HSE06 hybrid DFT gives V_O with 2 added H near the a-HfO2/a-SiO2 interface (z = 2.0 Å into amorphous HfO2, with z = 0 at interface 1) (remark: one site in one model; a metastable level; the passivant doesn't stay bonded at the defect; the defect moves or rebonds away from this site; an unsure charge correction; this method missed its lab check) a transition level above valence band of amorphous HfO2 (+4/+3) of 4.38 eV and a transition level above valence band of amorphous HfO2 (+3/+2) of 0.75 eV. HISS predicts that interstitial O near the a-HfO2/a-Al2O3 interface (in amorphous Al2O3, 1.7 Å away from interface 1, relaxed coordination 2 × Al + 1 × Hf in charge state +2 and 3 × Al in charge state -2) (remark: one site in one model; a metastable level in HSE06; its depth differs with its charge; the same calculation in HSE06 missed its lab check) has a transition level above valence band of amorphous HfO2 (0/-1) of 3.13 eV. HSE06 hybrid DFT predicts that an O vacancy near the interface of amorphous La2O3 on amorphous HfO2 (0.5 Å into the amorphous HfO2 from interface 1, at a site bonded to 2 Hf + 2 La) (remark: one site in one model; the glass itself may hold the carrier; this method missed its lab check) has a transition level above valence band of amorphous HfO2 (-1/-2) of 5.09 eV and a transition level below conduction band of amorphous HfO2 (-1/-2) of 0.47 eV. HSE06 hybrid DFT predicts that an In dangling bond (backed by two As and one O) near the interface of HfO2 on In-terminated InAs(001) (0.2 Å into the InAs from interface 1, the upper cation-terminated (001) face of InAs against HfO2) (remark: one site in one model; one charge is only metastable; this method failed its lab check on Si and SiC) has a transition level above valence band of amorphous HfO2 (+1/-1) of 3.46 eV, a transition level below conduction band of amorphous HfO2 (+1/-1) of 2.10 eV, a transition level below conduction band of InAs (0/-1) of -0.74 eV, a transition level above valence band of amorphous HfO2 (0/-1) of 3.45 eV and a transition level below conduction band of amorphous HfO2 (0/-1) of 2.10 eV. HSE06+D3(BJ) gives W_Hf near the amorphous HfO2/WS2 monolayer heterointerface (interface 1, depth 2.2 Å into a-HfO2, 7 oxygen neighbors) (remark: one site in one model; one charge is only metastable; the defect moves or rebonds away from this site; not converged with the cell's size; its depth differs with its charge; this method missed its lab check) a transition level above valence band of amorphous HfO2 (+1/-1) of 3.44 eV and a transition level below conduction band of amorphous HfO2 (+1/-1) of 2.12 eV.